{"formula": "Bi2O2Se", "sg": "P-3m1", "xc": "r2SCAN+D4", "volumetric mass density [g cm⁻³]": 9.14, "energy relative to competing phases [meV atom⁻¹]": 77}
{"formula": "FeOsAs4", "sg": "P2_12_12", "xc": "r2SCAN", "volumetric mass density [g cm⁻³]": 9.37, "energy relative to competing phases [meV atom⁻¹]": 16, "atomisation energy per atom [eV/atom]": 4.24}
{"formula": "RbCuMnS2", "sg": "I-4m2", "xc": "r2SCAN", "volumetric mass density [g cm⁻³]": 4.15, "energy relative to competing phases [meV atom⁻¹]": -14, "atomisation energy per atom [eV/atom]": 3.80}
{"formula": "La5Y2Rh3", "sg": "I2_13", "xc": "r2SCAN", "volumetric mass density [g cm⁻³]": 6.90, "energy relative to competing phases [meV atom⁻¹]": 39, "atomisation energy per atom [eV/atom]": 4.97, "N(EF) [per eV per atom]": 0.71}
{"formula": "AcIrSi3", "sg": "I4mm", "xc": "r2SCAN", "volumetric mass density [g cm⁻³]": 8.80, "energy relative to competing phases [meV atom⁻¹]": -88, "atomisation energy per atom [eV/atom]": 5.75, "N(EF) [per eV per atom]": 0.31}
{"formula": "Sr2Mn3Sb2O2", "sg": "I4/mmm", "xc": "r2SCAN", "volumetric mass density [g cm⁻³]": 5.70, "energy relative to competing phases [meV atom⁻¹]": -22, "atomisation energy per atom [eV/atom]": 4.18, "N(EF) [per eV per atom]": 0.23}
{"formula": "LiAgS", "sg": "Cmme", "xc": "r2SCAN", "volumetric mass density [g cm⁻³]": 4.27, "energy relative to competing phases [meV atom⁻¹]": -9, "atomisation energy per atom [eV/atom]": 3.29}
{"formula": "NiRhPtGe", "sg": "Fmmm", "xc": "r2SCAN", "volumetric mass density [g cm⁻³]": 13.29, "energy relative to competing phases [meV atom⁻¹]": 55, "atomisation energy per atom [eV/atom]": 5.25, "N(EF) [per eV per atom]": 0.47}
{"formula": "calcium ferrite-type CaAl2O4", "sg": "Pnma", "xc": "r2SCAN", "volumetric mass density [g cm⁻³]": 3.99, "atomisation energy per atom [eV/atom]": 6.24, "observed": "CaAl2O4 (monoclinic, P21/c): density = 2.98 g/cm³ (298 K)"}
{"formula": "K2BaOsO6", "sg": "R-3", "xc": "r2SCAN", "volumetric mass density [g cm⁻³]": 4.97, "atomisation energy per atom [eV/atom]": 4.67}
{"formula": "KPbF3", "sg": "R3c", "xc": "r2SCAN+rVV10", "volumetric mass density [g cm⁻³]": 5.43, "energy relative to competing phases [meV atom⁻¹]": 22, "atomisation energy per atom [eV/atom]": 4.06}
{"formula": "KTlCl2", "sg": "P4/mmm", "xc": "r2SCAN+rVV10", "volumetric mass density [g cm⁻³]": 4.89, "energy relative to competing phases [meV atom⁻¹]": 17, "atomisation energy per atom [eV/atom]": 3.21}